formula  symmetry  system  theory  result
rhombohedral NaIn2Se2  R-3m, No. 166  spin-orbit: if heavy  r²SCAN  line resistivity at 8 nm linewidth and 300 K (square cross-section, r2SCAN with any spin-orbit coupling correction) 117.3 μΩ-cm
rhombohedral ScTi2B2N2  R-3m, No. 166  spin-orbit: if heavy  r²SCAN  line resistivity at 8 nm linewidth and 300 K (square cross-section, r2SCAN with any spin-orbit coupling correction) 29.7 μΩ-cm
LiZr3N4  Pm-3m  spin-orbit: if heavy  r²SCAN  line resistivity at 8 nm linewidth and 300 K (square cross-section, r2SCAN with any spin-orbit coupling correction) 31.2 μΩ-cm
Cu3Si2  R-3m  -  r²SCAN  line resistivity at 8 nm linewidth and 300 K (square cross-section, r2SCAN with any spin-orbit coupling correction) 17.3 μΩ-cm; r2SCAN Drude scattering time τ of electrons at 300 K, including any SOC correction 9.6 fs; Ziman resistivity ρ_e-ph at T = 77 K (r²SCAN plus SOC correction, if any) 1.44 μΩ-cm; Drude plasma frequency from r2SCAN, SOC-corrected where applicable 7.05 eV; (1/ρ)(dρ/dT) of the phonon-limited resistivity at 300 K in r2SCAN with any SOC correction 0.375 % per K; resistivity along the most resistive direction divided by that along the least resistive (r²SCAN, any spin-orbit correction included) 1.88
tetragonal TiZnAl6  P4/mmm, No. 123  spin-orbit: if heavy  r²SCAN  line resistivity at 8 nm linewidth and 300 K (square cross-section, r2SCAN with any spin-orbit coupling correction) 25.2 μΩ-cm
rhombohedral Ca3N  R-3c, No. 167  spin-orbit: if heavy  r²SCAN  line resistivity at 8 nm linewidth and 300 K (square cross-section, r2SCAN with any spin-orbit coupling correction) 18.1 μΩ-cm
cubic FeCoAlSi  F-43m, No. 216  spin-orbit: if heavy  r²SCAN  line resistivity at 8 nm linewidth and 300 K (square cross-section, r2SCAN with any spin-orbit coupling correction) 59.9 μΩ-cm
hexagonal Mg2Cu3Zn  P63/mmc, No. 194  -  r²SCAN  line resistivity at 8 nm linewidth and 300 K (square cross-section, r2SCAN with any spin-orbit coupling correction) 15.1 μΩ-cm; r2SCAN Drude scattering time τ of electrons at 300 K, including any SOC correction 16.4 fs; Ziman resistivity ρ_e-ph at T = 77 K (r²SCAN plus SOC correction, if any) 1.24 μΩ-cm; Drude plasma frequency from r2SCAN, SOC-corrected where applicable 5.96 eV; (1/ρ)(dρ/dT) of the phonon-limited resistivity at 300 K in r2SCAN with any SOC correction 0.366 % per K; resistivity along the most resistive direction divided by that along the least resistive (r²SCAN, any spin-orbit correction included) 1.96
Ti2NbB6  P6/mmm  spin-orbit: if heavy  r²SCAN  line resistivity at 8 nm linewidth and 300 K (square cross-section, r2SCAN with any spin-orbit coupling correction) 17.4 μΩ-cm
rhombohedral Mg2B2N  R-3m, No. 166  spin-orbit: if heavy  r²SCAN  line resistivity at 8 nm linewidth and 300 K (square cross-section, r2SCAN with any spin-orbit coupling correction) 20.7 μΩ-cm
tetragonal ordered ScGa0.5Al2.5  P4/mmm, No. 123  spin-orbit: if heavy  r²SCAN  line resistivity at 8 nm linewidth and 300 K (square cross-section, r2SCAN with any spin-orbit coupling correction) 27.2 μΩ-cm
orthorhombic V2C  Pnma, No. 62  spin-orbit: if heavy  r²SCAN  line resistivity at 8 nm linewidth and 300 K (square cross-section, r2SCAN with any spin-orbit coupling correction) 70.4 μΩ-cm
orthorhombic Cu7Zn2Al  Cmmm, No. 65  spin-orbit: if heavy  r²SCAN  line resistivity at 8 nm linewidth and 300 K (square cross-section, r2SCAN with any spin-orbit coupling correction) 12.2 μΩ-cm
rhombohedral Li2Pd  R-3m, No. 166  spin-orbit: if heavy  r²SCAN  line resistivity at 8 nm linewidth and 300 K (square cross-section, r2SCAN with any spin-orbit coupling correction) 9.9 μΩ-cm
tetragonal Nb9O8N  P4/mmm, No. 123  spin-orbit: if heavy  r²SCAN  line resistivity at 8 nm linewidth and 300 K (square cross-section, r2SCAN with any spin-orbit coupling correction) 42.1 μΩ-cm
NaPdAl4As2  R-3m  spin-orbit: if heavy  r²SCAN  line resistivity at 8 nm linewidth and 300 K (square cross-section, r2SCAN with any spin-orbit coupling correction) 31.2 μΩ-cm
Y5As4Se  I4/m  spin-orbit: if heavy  r²SCAN  line resistivity at 8 nm linewidth and 300 K (square cross-section, r2SCAN with any spin-orbit coupling correction) 39.8 μΩ-cm
rhombohedral Ti7B10N2  R-3m, No. 166  -  r²SCAN  line resistivity at 8 nm linewidth and 300 K (square cross-section, r2SCAN with any spin-orbit coupling correction) 44.8 μΩ-cm; r2SCAN Drude scattering time τ of electrons at 300 K, including any SOC correction 23.9 fs; Ziman resistivity ρ_e-ph at T = 77 K (r²SCAN plus SOC correction, if any) 0.94 μΩ-cm; Drude plasma frequency from r2SCAN, SOC-corrected where applicable 3.11 eV; phonon-limited TCR at 300 K 0.492 % per K; resistivity along the most resistive direction divided by that along the least resistive (r²SCAN, any spin-orbit correction included) 1.48
rhombohedral Sc2MgTiB4N2  R-3m, No. 166  -  r²SCAN  line resistivity at 8 nm linewidth and 300 K (square cross-section, r2SCAN with any spin-orbit coupling correction) 25.7 μΩ-cm; r2SCAN Drude scattering time τ of electrons at 300 K, including any SOC correction 23.3 fs; Ziman resistivity ρ_e-ph at T = 77 K (r²SCAN plus SOC correction, if any) 0.59 μΩ-cm; Drude plasma frequency from r2SCAN, SOC-corrected where applicable 3.20 eV; phonon-limited TCR at 300 K 0.536 % per K; resistivity along the most resistive direction divided by that along the least resistive (r²SCAN, any spin-orbit correction included) 16.77
hexagonal V9CON7  P-6m2, No. 187  spin-orbit: if heavy  r²SCAN  line resistivity at 8 nm linewidth and 300 K (square cross-section, r2SCAN with any spin-orbit coupling correction) 92.1 μΩ-cm
orthorhombic Li4Ag3Se  Cmcm, No. 63  spin-orbit: if heavy  r²SCAN  line resistivity at 8 nm linewidth and 300 K (square cross-section, r2SCAN with any spin-orbit coupling correction) 17.7 μΩ-cm
tetragonal VMo7  P4/mmm, No. 123  -  r²SCAN  line resistivity at 8 nm linewidth and 300 K (square cross-section, r2SCAN with any spin-orbit coupling correction) 15.8 μΩ-cm; r2SCAN Drude scattering time τ of electrons at 300 K, including any SOC correction 14.4 fs; Ziman resistivity ρ_e-ph at T = 77 K (r²SCAN plus SOC correction, if any) 0.62 μΩ-cm; Drude plasma frequency from r2SCAN, SOC-corrected where applicable 7.27 eV; (1/ρ)(dρ/dT) of the phonon-limited resistivity at 300 K in r2SCAN with any SOC correction 0.389 % per K; resistivity along the most resistive direction divided by that along the least resistive (r²SCAN, any spin-orbit correction included) 1.05
tetragonal Ni2Cu5Be  P4/mmm, No. 123  spin-orbit: if heavy  r²SCAN  line resistivity at 8 nm linewidth and 300 K (square cross-section, r2SCAN with any spin-orbit coupling correction) 11.6 μΩ-cm
hexagonal Sc7B10S2  P-6m2, No. 187  -  r²SCAN  line resistivity at 8 nm linewidth and 300 K (square cross-section, r2SCAN with any spin-orbit coupling correction) 21.2 μΩ-cm; r2SCAN Drude scattering time τ of electrons at 300 K, including any SOC correction 16.2 fs; Ziman resistivity ρ_e-ph at T = 77 K (r²SCAN plus SOC correction, if any) 0.56 μΩ-cm; Drude plasma frequency from r2SCAN, SOC-corrected where applicable 4.15 eV; phonon-limited TCR at 300 K 0.526 % per K; resistivity along the most resistive direction divided by that along the least resistive (r²SCAN, any spin-orbit correction included) 4.83